Compound	System	Theory	Remark	Result
Y/Mo co-substituted Pca2₁ ZrO2 (Y on 12.5% of cation sites, Mo on 6.25% of cation sites)	zero external stress, random alloy modelled by one Zr26Y4Mo2O64 SQS	GGA-PBEsol	not checked against measurements	mean optical permittivity 5.59
gas-phase reaction RhCl3 + SiH4 → RhHCl2 + SiH3Cl	-	PBE0-D3(BJ)	a ground state's spin is unsure	magnitude of the transition state's imaginary frequency 88 cm-1; Si-H distance in the transition state (breaking bond) 1.742 Å; Rh-Cl distance in the transition state (breaking bond) 2.274 Å; Rh-H distance in the transition state (forming bond) 1.621 Å; Cl-Si distance in the transition state (forming bond) 2.973 Å
atomic H/RuAl(110), clean surface	θ = 1.00 nm⁻²	r2SCAN+rVV10	-	deformation energy of the surface 0.03 eV; interaction energy of the deformed adsorbate and surface -3.16 eV; nonlocal dispersion term of the adsorption energy -0.03 eV; zero-point energy change on adsorption 0.17 eV; highest harmonic wavenumber of the adsorbate 1192 cm-1
amorphous InGaZnO4 quenched at 3 K/ps	O atom (bonded to 2 Ga and 2 Zn; 3.76 Å from the defect) at an O vacancy (charge +2; the missing O was bonded to 2 In and 1 Ga; nearest metals In at 2.5 Å, In at 2.6 Å, Ga at 2.6 Å, Ga at 3.2 Å and Zn at 3.2 Å)	LAK on r2SCAN geometries	such values missed their lab check; a learned potential made the glass	quadrupole coupling C_Q of ¹⁷O 3.47 MHz